The band of the O-H stretch of hydrogen-bonded OH bonded to Si (one mode per cell) at the reacting site before the step Hf-O-H* + Hf(NMe2)4 → Hf-O-Hf(NMe2)3* + HNMe2 (earlier: HfCl4 binds at O-H and loses Cl as HCl, then H2O replaces the grafted group's Cl with OH, releasing HCl (three times)) on Q³ α-cristobalite SiO₂(101) surface (4.9 SiOH nm⁻²) (simulation cell of 1.6 nm²) was studied in r²SCAN+rVV10 (remark: such values missed their lab check in r2SCAN+rVV10; rough for a hydrogen-bonded group), where its fundamental frequency in the Morse oscillator model equals 3090 cm⁻¹.